First-principles data

## quicklime, applied [110]–[001] shear of +1.5%
rigid-ion Morse (force field) results
strain energy: 0.436 meV atom⁻¹
shear stress component: 0.684 GPa

## CSiSn6 (#156), +1.5% isotropic strain within the (0001) plane
BEEF-vdW results
mean atomic volume: 30.6 Å³/atom